Computed values

Within r²SCAN+rVV10, a (111)-cut slab of cubic HfO2 (P-43m) with 5 cationic layers and vacuum on both sides (H2O coverage of 2 per 44 Å² on each side) (remark: not checked against measurements) is found to have a parent bulk phase energy with the monoclinic (P21/c) bulk set to zero of 152.1 meV per cation.
Within PBEsol on r²SCAN+rVV10 geometries, a free-standing (001) film of 5 cation layers cut from non-polar orthorhombic (Pbcn) ZrO2 (indexed on a 5.0 × 5.6 × 5.2 Å cell, bare) (remark: not checked against measurements) is found to have a parent bulk phase energy with the monoclinic (P21/c) bulk set to zero of 159.5 meV per cation.